Computed values

ordered Sc<sub>2</sub>Te<sub>2.5</sub>Se<sub>0.5</sub> [C2]; hybrid DFT (HSE06); mean distance from Te to its 4 nearest neighbours: 2.914 Å; mean distance from Se to its 4 nearest neighbours: 2.752 Å
Hg4 Mg2 S2 Se3 Te1 [Cm]; DFT (PBEsol); mean distance from Te to its 4 nearest neighbours: 2.769 Å; mean distance from Se to its 4 nearest neighbours: 2.637 Å
Cd3 Se2 Te4 Zn3 [Cm]; hybrid DFT (HSE06); mean distance from Te to its 4 nearest neighbours: 2.731 Å
Cd2 S2 Se1 Te3 Zn4 [C2]; hybrid DFT (HSE06); mean distance from Te to its 4 nearest neighbours: 2.739 Å; mean distance from Se to its 4 nearest neighbours: 2.608 Å
Ag3Hg2In3Te4Se4 [P2]; DFT (r2SCAN); mean distance from Te to its 4 nearest neighbours: 2.798 Å; mean distance from Se to its 4 nearest neighbours: 2.670 Å
Mg2 S1 Se4 Te1 Zn4 [Cm]; DFT (r2SCAN); mean distance from Te to its 4 nearest neighbours: 2.659 Å; mean distance from S to its 4 nearest neighbours: 2.416 Å
ordered ZnSe<sub>0.25</sub>Te<sub>0.25</sub>S<sub>0.5</sub> [Cm]; DFT (PBEsol); mean distance from Te to its 4 nearest neighbours: 2.560 Å; mean distance from S to its 4 nearest neighbours: 2.362 Å
ordered Zn<sub>0.75</sub>Hg<sub>0.25</sub>S<sub>0.75</sub>Te<sub>0.125</sub>Se<sub>0.125</sub> [Imm2]; hybrid DFT (HSE06); mean distance from Te to its 4 nearest neighbours: 2.596 Å
Sb1 Sc4 Te4 [C2/m]; DFT (r2SCAN); mean distance from Te to its 4 nearest neighbours: 2.936 Å
Cd2 S2 Se3 Te1 Zn4 [C2]; hybrid DFT (HSE06); mean distance from Te to its 4 nearest neighbours: 2.716 Å; mean distance from Se to its 4 nearest neighbours: 2.587 Å
ordered Mg<sub>0.8</sub>Zn<sub>0.2</sub>S<sub>0.2</sub>Te<sub>0.6</sub>Se<sub>0.2</sub> [P1]; DFT (r2SCAN); mean distance from Te to its 4 nearest neighbours: 2.758 Å
CuCd2GaTeS3 [Cm]; hybrid DFT (HSE06); mean distance from Te to its 4 nearest neighbours: 2.687 Å; mean distance from S to its 4 nearest neighbours: 2.458 Å